Calculated properties

Within DFT (PBEsol), a (101) slab of tetragonal NbGa (I41/amd, No. 141) (10.7 Å thick) is found to have a specific surface energy of 2.53 J/m².